DFT results

Q: What does rev-vdW-DF2 give for the band of the rock of CH3 bonded to Si (mixed with the antisymmetric Si-C stretch of CH3 bonded to Si; the 2nd highest in wavenumber of 3 such; 2 modes per cell) at the reacting site before the step O-SiMe3* + ZrCp(NMe2)3 → O-Zr(C5H5)(NMe2)2* + SiMe3(NMe2) (earlier: SiMe3(NMe2) binds at O-H and loses NMe2 as HNMe2) on OH-terminated α-cristobalite SiO₂(101) with 4.9 single Si-OH groups per nm² (1.6 nm² surface cell) (remark: such values missed their lab check in r2SCAN+rVV10)?
A: The mean harmonic wavenumber weighted by IR intensity is 747 cm-1.

Q: What does rev-vdW-DF2 give for the band of the bend of CH bonded to two C and Pt (mixed with the bend of CH bonded to two C and Ir; the 3rd highest in wavenumber of 4 such; 2 modes per cell) at the reacting site after the step Pt(MeCp)Me3 → Pt(MeCp)Me2* + Me* on bare Ir(111) (1.0 nm² cell) (remark: such values missed their lab check in r2SCAN+rVV10; other bonds also changed, which the equation doesn't show; the product may have lower forms)?
A: The mean harmonic wavenumber weighted by IR intensity is 894 cm-1.

Q: What does rev-vdW-DF2 give for the band of the symmetric N-H stretch of hydrogen-bonded NH2 bonded to Hf and Si (one mode per cell) at the reacting site before the step N-HfCl3* + N2H4 → N-HfCl2(NHNH2)* + HCl (earlier: HfCl4 binds at N-H and loses Cl as HCl) on β-Si₃N₄(0001) with surface densities of 6.0 nm⁻² for NH₂ and 6.0 nm⁻² for NH (1.5 nm² surface cell) (remark: such values missed their lab check in r2SCAN+rVV10)?
A: The harmonic frequency is 3267 cm-1.

Q: What does RPBE at r2SCAN's lattice give for the iron-magnesium pair (FeGa–MgGa) in GaN (gallium(III) nitride) (charge 0, Cs symmetry, local vibrational mode: the highest of 3, mainly a stretch of N-Mg, in a phonon gap) (remark: its lab check passed, but had no case like this)?
A: The harmonic vibrational frequency is 474 cm-1.